Calculated properties

With r²SCAN+rVV10, we obtain for CsKHgGe (Pbcm) a formation energy of -0.26 eV per atom.

Calculations on Zn3Ga2Te4 (Pmm2) with r²SCAN+rVV10 yield a formation energy of -0.41 eV per atom.

Calculations on NaLaSn2(P2S6)2 (P1) with r²SCAN yield a formation energy of -0.77 eV per atom.

Calculations on Li2MnF6 (R3) with r²SCAN+U yield a formation energy of -2.87 eV per atom.

With r²SCAN+rVV10, we obtain for ordered In0.75Al0.25N (Cm) a formation energy of -0.47 eV per atom.

With r²SCAN+U, we obtain for BaNd2CuO5 (Pnma) a formation energy of -2.92 eV per atom.

Calculations on CrRu3B8 (P-6m2) with GGA-PBEsol yield a formation energy of -0.34 eV per atom.

Calculations on LuHgF5 (C2/c) with PBE0 yield a formation energy of -3.02 eV per atom.

Calculations on NaHoSe2 (R-3m) with r²SCAN+rVV10 yield a formation energy of -1.99 eV per atom.

With r²SCAN+rVV10, we obtain for MgP4 (P4_12_12) a formation energy of -0.40 eV per atom.

With r²SCAN, we obtain for V2MoC3 (P6_3/mmc) a formation energy of -0.42 eV per atom.

Calculations on Co3InSnS2 (R-3m) with r²SCAN yield a formation energy of -0.33 eV per atom.

With r²SCAN, we obtain for LaCuAs2 (P4/nmm) a formation energy of -0.99 eV per atom.

Calculations on MgBe7Te8 (C2) with r²SCAN+rVV10 yield a formation energy of -0.50 eV per atom.

With HSE, we obtain for Cs2Hg2Cd4Te7 (P4_2nm) a formation energy of -0.65 eV per atom.

With HSEsol, we obtain for YTa2O5N (Pc) a formation energy of -2.98 eV per atom.

With r²SCAN, we obtain for Y3InRh4O12 (Pmc2_1) a formation energy of -2.16 eV per atom.

With r²SCAN+rVV10, we obtain for NaPd2Se3 (P-3m1) a formation energy of -0.59 eV per atom.

With r²SCAN, we obtain for Ti3Po2O10 (P1) a formation energy of -2.36 eV per atom.

Calculations on MgNi2Ga (P63/mmc) (no spin) with r²SCAN yield a formation energy of -0.27 eV per atom.

With r²SCAN, we obtain for NaCuAl2Te4 (C2/m) a formation energy of -0.57 eV per atom.

When SnSe (Pnma) is measured, the formation enthalpy is -88.7 kJ/mol. Calculations on SnSe (R-3m) with r²SCAN+rVV10 yield a formation energy of -0.42 eV per atom.

With r²SCAN, we obtain for Sc4O3N (Pm-3m) a formation energy of -2.93 eV per atom.

With r²SCAN, we obtain for AcFeO3 (Imma) a formation energy of -2.80 eV per atom.

With r²SCAN+rVV10, we obtain for ordered BeTe0.5Se0.5 (I-42d) a formation energy of -0.68 eV per atom.

With r²SCAN, we obtain for SrCa3Ga2Si6 (P3m1) a formation energy of -0.45 eV per atom.

Calculations on Zr7MnCo12CuSn7 (F-43m) with r²SCAN yield a formation energy of -0.31 eV per atom.

Calculations on Zr5O2N (C2/c) with r²SCAN yield a formation energy of -1.94 eV per atom.

Calculations on calcite-type CrBO3 with r²SCAN+U yield a formation energy of -2.55 eV per atom.

With HSE, we obtain for Zn2MnO3 (Cmc21) a formation energy of -1.66 eV per atom.

With r²SCAN, we obtain for NaMgN (Pnma) a formation energy of -0.39 eV per atom.

With r²SCAN, we obtain for HfTa3N4 (P-6m2) a formation energy of -1.35 eV per atom.